Simulation summary

Compound  Space group  Case  Functional  Average linear-response Hubbard U (r2SCAN) [eV]  Metal–ligand ⟨V⟩ (LR, r2SCAN) [eV]
BiCr₃Se₆ (bismuth chromium selenide)  C2/m  element: Cr  r²SCAN+U+V  5.71  0.30